Computed values

crystal, symmetry, case, method, remark, result
Al2AsBi, I-42d, -, LDA, -, V/N 26.2 A^3/atom
BiInO3, Pnma, "(001) surface, 11.2 Å film", r2SCAN, -, surface energy 0.85 J/m²
MnCoGe, P63/mmc, "(10-10) surface, 13.9 Å film", PBEsol, -, DOS within ~0.2 eV of EF 0.805 states/eV per atom; spin polarisation of the electronic states near the Fermi level -17.46 %; largest on-site spin moment 2.677 μ_B
tetragonal Ag5InSn, "P4/mmm, #123", -, HSE06, -, DOS within ~0.4 eV of EF 0.327 states/eV per atom
tetragonal BeAg2I4, "I-42m, #121", -, LDA, -, orientationally averaged effective hole mass (harmonic average) 0.588 m_e
LaIrGe2, -, "slab cut parallel to the (001) plane, thickness: approx. 9 Å", BEEF-vdW, -, DOS within ~0.2 eV of EF 0.621 states/eV per atom
tetragonal YNbO4, I41/a, "Te substituting for Nb, 25% Te", N12, -, net μ_spin per cell 1 μ_B
(110)-oriented tetragonal InAl5 surface, "P4/mmm, #123", film 4.2 angstroms in thickness, LDA, doubtful, DOS within ~0.2 eV of EF 0.544 states/eV per atom
cubic Hf3VC4, "Pm-3m, #221", "Va_C^0 (next to 6 Hf), supercell size: 32 atoms, reference: pure elements", PBEsol, -, E_form 1.67 eV
Fr2AsP2, Fmmm, "neutral P-on-As antisite, 30-atom cell", r2SCAN, -, average outward movement of the atoms coordinating the defect site -0.067 Å; max. displacement of host atoms 0.079 Å
(110)-oriented tetragonal Y5ScCu4 surface, "P4/mmm, #123", film 4.8 angstroms in thickness, PBEsol, -, work function 3.07 eV
monoclinic InB5P3As3, "Cm, #8", "Si_As (next to 3 B and 1 In), 1 out of 9", HISS, -, DOS within ~0.4 eV of EF 0.025 states/eV per atom
Ta3W2Mo, Cmmm, -, rev-vdW-DF2, doubtful: it includes the strain energy of another functional's geometry, ΔHf -0.13 eV/atom
monoclinic Zn2SeTe, "Cm, #8", "Br_Te (site 2 of 3), 1 out of 9", BLYP, doubtful: it includes the strain energy of another functional's geometry, ΔE_sub 0.42 eV
(001)-oriented tetragonal Sc2TaNbGe2 surface, "P-4m2, #115", film 7.4 angstroms in thickness, r2SCAN, doubtful, DOS within ~0.2 eV of EF 0.900 states/eV per atom
monoclinic PbBiO2F, "P21/m, #11", "Li_Pb, 1 out of 6", optPBE-vdW, doubtful: it includes the strain energy of another functional's geometry, ΔE_sub 0.19 eV